Simulation summary

According to DFT-r2SCAN, the (0001) C40 niobium digermanide surface has a vacuum work function of 4.30 eV.
According to DFT-r2SCAN, the (310) Nb8Re surface in I4/mmm has a vacuum work function of 3.95 eV.
At the DFT-r2SCAN level, the (01-13) Nb3W2Mo4 surface in P-3m1 shows a vacuum work function of 4.54 eV.
At the DFT-r2SCAN level, the (0001) Ti4SiC2 surface in P63/mmc shows a vacuum work function of 4.69 eV.
According to DFT-r2SCAN, the (10-12) PrZn2P2 surface in P-3m1 has a vacuum work function of 3.88 eV.
At the DFT-r2SCAN level, the (001) Co5Al6 surface in Immm shows a vacuum work function of 4.64 eV.
According to DFT-r2SCAN, the (110) Hf2ZrO surface in Cmmm has a vacuum work function of 3.56 eV.
According to DFT-r2SCAN, the (110) TmPd2Si surface in Pnma has a vacuum work function of 4.19 eV.
At the DFT-r2SCAN level, the (20-3) surface of Pd4Cu3 in C2/m shows a vacuum work function of 4.97 eV.
At the DFT-r2SCAN level, the (001) BaLaPb surface in I4/mmm shows a vacuum work function of 2.05 eV.
At the DFT-r2SCAN level, the (111) Sc6Ni2In surface in Immm (spin-unpolarized) shows a vacuum work function of 3.63 eV.
At the r2SCAN+rVV10 level, the (103) In2PbSe surface in I-42d shows a vacuum work function of 4.17 eV.
According to DFT-r2SCAN, the (112) HfVSi surface in P4/nmm has a vacuum work function of 3.97 eV.
At the DFT-r2SCAN level, the (30-31) AcIr3Zn2 surface in P6/mmm shows a vacuum work function of 3.96 eV.
According to DFT-r2SCAN, the (011) Tb6RhCd5 surface in Immm has a vacuum work function of 3.31 eV.
According to r2SCAN+rVV10, the (10-14) Y2N surface in R-3m has a vacuum work function of 2.73 eV.